DFT results

triclinic SrCaCd₄Al₄N₈ [P1, #1]; HSE06; calculated energy gap 1.8 eV
tetragonal Rb₅RhSO₂ [P4/mmm, #123]; HSE06; calculated energy gap 2.5 eV
monoclinic C₁₂Cl₈N₄O₂ [C2/m, #12]; HISS; calculated energy gap 2.3 eV
Lu2Co3NiSi4 [Ibam], Ibam order with 25% unlike pairs; HSE06; calculated energy gap 0.0 eV